Simulation summary

Formula & System & Functional & Remark & ⁷¹Ga quadrupole coupling C_Q (eQV_zz/h) [MHz] & EFG tensor asymmetry \\
\hline
low-density a-InGaZnO$_{4}$ (ρ = 4.75 g/cm³) & Ga atom (with a share of the trapped electrons; neighbours O at 1.87, 1.89 and 1.94 Å; nearest metal Ga at 2.42 Å; 3.14 Å from the defect) at interstitial H (charge -1; as a hydroxyl; nearest metals Ga at 2.4 Å, Zn at 2.6 Å, In at 2.6 Å, Ga at 3.0 Å and Ga at 3.1 Å) & HSE06 on r2SCAN geometries & such values missed their lab check; a learned potential made the glass; metals trap two of the electrons, and in HSE06 such forms are almost never as stable as charge +1; includes a lasting rearrangement of the glass; the sign means little, as η is near 1 & 19.8 & 0.94 \\